DFT results

Pt3AuZn2 (110) surface (P4/mmm, no. 123), 8.0-Å-thick slab by DFT-HSE06 => density of states within about 0.2 eV of the Fermi level 0.305 states/eV per atom
Y3Co2Sn3 (010) surface (C2/m, no. 12), 8.6-Å-thick slab by DFT-PBEsol => density of states within about 0.2 eV of the Fermi level 0.913 states/eV per atom
GaAlNAs (Pmn21, no. 31) by mBEEF => density of states within about 0.2 eV of the Fermi level 0.040 states/eV per atom
NbPd7 (100) surface (I4/mmm, no. 139), 9.8-Å-thick slab by DFT-PBEsol => density of states within about 0.2 eV of the Fermi level 0.693 states/eV per atom
LaRhGa3 (100) surface (I4mm, no. 107), 6.4-Å-thick slab by HISS => density of states within about 0.2 eV of the Fermi level 0.529 states/eV per atom
Sr2AuIn3 (010) surface (Cm, no. 8), 9.7-Å-thick slab by mTASK => density of states within about 0.2 eV of the Fermi level 0.416 states/eV per atom
XA-type Mn2CoGa (110) surface, 6.0-Å-thick slab by DFT-PBEsol (remark: doubtful) => density of states within about 0.2 eV of the Fermi level 0.957 states/eV per atom, spin polarisation near the Fermi level 14.60 %, largest spin moment on one atom 3.278 μB
ZnAl (100) surface (P4/nmm, no. 129), 12.7-Å-thick slab by DFT-PBEsol => density of states within about 0.2 eV of the Fermi level 0.339 states/eV per atom